barium cerium chloride (BaCeCl₅) (C2/c) | a test of r2SCAN+U's magnetic order (no splitting calculated) (remark: not an altermagnet) | mean altermagnetic spin-splitting energy calculated with the HSE06 hybrid functional: 0.000 eV
Co4B6O13 (I-43m) | r2SCAN+U | ρ_calc: 4.02 g/cm³ | decomposition energy (negative if stable): -37 meV per atom
barium rhodium selenide (Ba₃RhSe₅) (P2₁) | r²SCAN | total magnetic moment per atom: 0.00 μ_B/atom
strontium manganese oxide (SrMn₃O₄) (P6₃mc) | r2SCAN+U | net magnetization after relaxing the spin orientations: 0.00 T | net magnetic moment per magnetic atom with unconstrained spin directions: 0.00 μ_B
BiFNiO₂ (Cm) | r2SCAN+rVV10 | ρ_calc: 8.33 g/cm³ | decomposition energy (negative if stable): 87 meV per atom | cohesive energy per atom: 4.41 eV atom⁻¹
CrRu₆Ga₄Al intermetallic (Immm) | r²SCAN | total magnetic moment per atom: 0.08 μ_B/atom
GeMnO₆Te (P3) | r2SCAN+U+rVV10 | formation enthalpy: -1.57 eV atom⁻¹
beryllium chromium nitride (BeCrN₂) (R3m), (112̄0) facet, no spin | r²SCAN | E_vac − E_VBM: 4.65 eV
silver cadmium iron fluoride (Ag₃CdFe₃F₁₄) (R3̄m) | r²SCAN | energy gain ΔE of the lowest spin order identified, collinear or noncollinear, vs. the candidate's own order: 10.7 meV per magnetic atom | frozen-geometry noncollinear (NCL) energy gain: 11.1 meV per magnetic atom | ∠(S_i, S_j) for the closest spins that are neither parallel nor antiparallel: 120 ° | noncollinear (NCL) energy gain ΔE vs. the lowest collinear (CL) state: 10.2 meV per magnetic atom | energy gain of noncoplanar order over the lowest coplanar or collinear state: 0.0 meV per magnetic atom | energy of the FM state above the lowest magnetic order (collinear or noncollinear): 86 meV per magnetic atom
manganese titanium telluride (MnTiTe₂) (Pc) | r2SCAN+rVV10 | calculated energy gap: 0.43 eV
Mn₃CoPd₂ intermetallic (P4/mmm) | r²SCAN | incompressibility: 151 GPa
lanthanum yttrium titanium nitride (La₄YTi₄N₁₀) (C2/m) | the RPA on formation and cohesion (on r2SCAN's orbitals) (remark: from hcp Ti) | ΔE_f^RPA: -1.19 eV atom⁻¹
SrGe4 (P-3m1) | r2SCAN+rVV10 | incompressibility: 60 GPa
indium molybdenum fluoride (InMo₃F₁₂) (R3̄m) | r²SCAN | ρ_calc: 3.12 g/cm³ | decomposition energy (negative if stable): 31 meV per atom | cohesive energy per atom: 4.46 eV atom⁻¹
BrCl₆Sb (C2/m) | optB86b-vdW | total magnetic moment per atom: 0.00 μ_B/atom
Na2InBi (Fm-3m) | r2SCAN+rVV10 | modulus of rigidity: 21 GPa | E: 51 GPa
CaTa₂Ni₄ intermetallic (P4/mmm) | PET-OMat, harmonic, on a structure that the potential relaxed and DFT didn't | minimum optical mode frequency at Γ from a machine-learning force field (MLFF, imaginary modes negative): 10 cm⁻¹ | MLIP highest zone-center phonon frequency without the non-analytical correction: 248 cm⁻¹ | lowest cell-doubling zone-boundary phonon frequency (MLIP, imaginary modes shown as negative): -45 cm⁻¹ | imaginary soft-mode frequency from an ML potential (most negative value, 0 if none): -45 cm⁻¹ | highest phonon frequency from a machine-learned interatomic potential: 259 cm⁻¹
strontium iron chromium oxide (Sr₂FeCrO₅) (P6₃/mmc) | r2SCAN+U | total magnetic moment per atom: 0.00 μ_B/atom
Ti3CrC (P-4m2) | r²SCAN | total magnetic moment per atom: 0.00 μ_B/atom
PdPt₂Au intermetallic (R3̄m) | r²SCAN (remark: the magnetic order is undecided) | total magnetic moment per atom: 0.15 μ_B/atom
CdF₄Na₄O (P4/mmm) | HSE | calculated direct band gap: 3.93 eV | calculated band-gap energy (incl. SOC): 1.82 eV
strontium cobalt nitride (Sr₂Co₂N₃) (Pmmm) | r²SCAN | formation enthalpy: -0.43 eV atom⁻¹
CdZnTe2 (I-42d) | r2SCAN+rVV10 | volume per atom: 31.2 Å³ per atom
chromium zinc boride (Cr₃ZnB) (P4̄m2) | r²SCAN | formation enthalpy: -0.14 eV atom⁻¹
Ti₅NiSn₂ intermetallic (I4/mcm) | GGA-PBEsol | volume per atom: 16.9 Å³ per atom
magnesium iron indium oxide (MgFeInO₄) (P2/m) | r2SCAN+U | formation enthalpy: -2.17 eV atom⁻¹
CNTi₆ (P3̄1c) | r²SCAN | modulus of rigidity: 50 GPa | E: 136 GPa
Li₇Mo₄O₂₄TaTc₃ (R3) | r2SCAN+U | total magnetic moment per atom: 0.00 μ_B/atom
barium copper oxide (Ba₃Cu₂O₅) (P1̄) | r²SCAN | total magnetic moment per atom: 0.00 μ_B/atom
GeO₆RuTi (P2₁) | r²SCAN | calculated direct band gap: 0.94 eV
Sr2Gd2O5 (P4/mmm) | r²SCAN | calculated energy gap: 2.27 eV
NbO₄Se (Pnma) | HSE06+D3 | calculated energy gap: 3.34 eV